{"formula": "Pca2₁ Hf0.5Zr0.5O2 with 12.5% Tm on cation sites, compensated by vacancies on 3.12% of O sites", "case": "stress-free, one quasi-random Hf14Zr14Tm4O62 cell, single domain, axis 1 the long one and 3 along the polarization as counted from fluorite", "xc": "PBEsol", "remark": "not checked against measurements", "elastic stiffness C44 [GPa]": 69, "elastic stiffness C55 [GPa]": 59, "elastic stiffness C66 [GPa]": 94}
{"formula": "a-Ga-Zn-O (cation ratio Ga:Zn = 1:1)", "case": "O atom (bonded to 1 Ga and 2 Zn; to 1 Ga and 3 Zn without the defect; 3.24 Å from the defect) at an O vacancy holding one H (charge -1; as H on metal; the missing O was bonded to 1 Ga and 2 Zn; nearest metals Zn at 1.5 Å, Zn at 2.1 Å, Ga at 2.7 Å, Ga at 2.9 Å and Ga at 3.4 Å)", "xc": "r2SCAN", "remark": "not checked against measurements; a learned potential made the glass; metals trap two of the electrons; without the cell's charged background, about 0.2 eV higher per unit of positive charge; with the core hole its sign may differ", "initial-state O 1s binding energy relative to the average for oxygen in the defect-free film [eV]": -0.23, "initial-state O 1s core-level binding energy shift relative to the same atom in the defect-free structure [eV]": -0.05}
{"formula": "bare β-Si3N4(10-10)", "case": "surface Si atom (bonded to 3 N, and to Br of the adsorbate; 0.4 Å above the adsorbate-free surface's top heavy atom) beside reacted HBr (split into Br (on Si) and H (on N)), coverage 0.76 per nm²", "xc": "r²SCAN ΔSCF on r²SCAN+rVV10 geometries", "remark": "its lab check passed, but had no case like this; other products may be lower", "Si 2p3/2 core ionization energy (relative to the vacuum level of the surface with no adsorbate, calibrated using one experimental peak) [eV]": 108.01, "XPS chemical shift of Si 2p3/2 from the substrate component [eV]": 0.62, "initial-state contribution to the substrate-referenced silicon 2p3/2 binding-energy shift [eV]": 0.59, "Si 2p3/2 final-state shift vs. the substrate line [eV]": 0.03}
{"formula": "subsurface interstitial H under the Ru(10-10) surface", "case": "1.4 H atoms/nm², most stable site 2.15 to 4.3 Å deep", "xc": "BEEF-vdW on rescaled rev-vdW-DF2 geometries", "incorporation energy of H with μ_H = ½ E(H2) (gas-phase molecule, negative if exothermic) [eV]": 0.52}
{"formula": "gas-phase protolysis MoHCp(CO)3 + CH3OH → MoH(CH3O)(CO)3 + CpH", "xc": "ωB97X-D3(BJ) (ωB97X-V for some structures)", "activation entropy at 298 K and 1 bar relative to the separated reactants on the singlet surface [J/(mol K)]": -154.7, "vibrational zero-point component of Δ‡H on the singlet PES referenced to the separated reactants [kJ mol⁻¹]": -11.6}
{"formula": "amorphous phase of In-Ga-Zn-O with 1:3:6 cation stoichiometry", "case": "Ga atom (bonded to 4 O; 3.67 Å from the defect) at an O vacancy with one H 2.9 Å away (charge -1; as H on metal; the missing O was bonded to 1 Ga and 3 Zn; the metals nearest to the vacant site are Zn at 1.7 Å, Ga at 1.7 Å, Zn at 1.7 Å, Zn at 2.6 Å and Zn at 2.9 Å)", "xc": "r2SCAN", "remark": "such values missed their lab check; a learned potential made the glass; metals trap two of the electrons, and in HSE06 such forms are almost never as stable as charge +1", "⁷¹Ga C_Q [MHz]": 23.4, "η (EFG)": 0.80}
{"formula": "reaction AlH3(N(CH3)3)* → AlH3* + N(CH3)3* on Al-terminated θ-CuAl2(001) precovered with 0.5 iPr-amd per nm²", "case": "1.83 nm² cell, iPr-amd: N,N'-diisopropylacetamidinate", "xc": "harmonic transition-state theory on rev-vdW-DF2", "remark": "this method missed its lab check on clean surfaces' barriers; only an estimate, as no saddle converged; may be too fast, as any rise to the separated fragments isn't counted", "log10(k1/s⁻¹), forward step, T = 200 °C": 6.5, "log10(k1/s⁻¹), forward step, T = 300 °C": 7.7, "log10(k1/s⁻¹), forward step, T = 400 °C": 8.5, "log10 of the unblocked reaction probability per gas-surface encounter at 300 °C (no blocking by the layer)": 0.0}
{"formula": "hexagonal La2O3", "sg": "P-3m1", "case": "Fe on La's site, charge +2, spin 7/2, about Cs symmetry, nucleus: La with 7 O at 2.33 to 2.71 Å, 5.87 Å from the atom with the most spin, mean of 2 alike", "xc": "PBEsol on HSE06 geometries", "remark": "not a gapped ground state in this method", "net spin within the atom's Voronoi cell [electrons]": 0.011}